DFT results

Q³ α-cristobalite SiO2(101) surface (4.9 SiOH nm⁻²), band of the Si-O stretch of O bonded to Al and Si (mixed with the Al-O stretch of O bonded to Al and Si; one mode per cell) at the reacting site before the step Al-O-H* + HfCl4 → Al-O-HfCl3* + HCl (earlier: AlMe3 monomer binds at O-H and loses Me as CH4, then H2O replaces the grafted group's Me with OH, releasing CH4 (twice)), slab model with a cell area of 1.6 nm² by PBEsol -> average length of the stretching bonds 1.596 Å